DFT results

Measurements on unstrained La2O3 (P-3m1) find an electronic permittivity of 4 (refractive index squared) and a refractive index of 1.89 (at 2000 nm). At the PBEsol level, hexagonal La2O3 (P-3m1, #164) (-3% isotropic strain within the (0001) plane) shows a lowest optical phonon at the zone centre (negative if imaginary) of 103.2 cm⁻¹, a mean electronic relative permittivity of 4.851, a long-wavelength refractive index (mean over directions) of 2.203 and a birefringence (extraordinary less ordinary index) of -0.049.
At the SevenNet-l3i5 (machine-learned potential) level, CoCuAl5 (Cm, #8) shows a lowest optical phonon at the zone centre (negative if imaginary) of 113.5 cm⁻¹.
According to Stillinger-Weber (force field), Cd2HgTe3 (I-4m2, #119) (-2.4% isotropic strain within the (001) plane) has a lowest optical phonon at the zone centre (negative if imaginary) of 51.56 cm⁻¹.
According to PBEsol, delafossite CuInO2 (R-3m) (+2.25% biaxial strain in the (11-20) plane) has a lowest optical phonon at the zone centre (negative if imaginary) of 123.5 cm⁻¹.
At the PBEsol level, δ′-NbN (-1% isotropic strain within the (0001) plane) shows a lowest optical phonon at the zone centre (negative if imaginary) of 185.3 cm⁻¹.
According to r²SCAN, HfZrGe2O8 (Cm, #8) has a lowest optical phonon at the zone centre (negative if imaginary) of 105.5 cm⁻¹, a mean electronic relative permittivity of 3.793 and a long-wavelength refractive index (mean over directions) of 1.948.
According to SevenNet-l3i5+D3(BJ) (machine-learned potential), HgZnSSe (R3m, #160) (P = 1 GPa) has a lowest optical phonon at the zone centre (negative if imaginary) of 30.80 cm⁻¹.
At the PET-OMat-S (machine-learned potential) level, SnSi11 (P-4m2, #115) shows a lowest optical phonon at the zone centre (negative if imaginary) of 67.42 cm⁻¹.